DFT results

* AgCsS4Sc2 in R3m, no. 160: DFT (r2SCAN) volume 23.4 Å³ per atom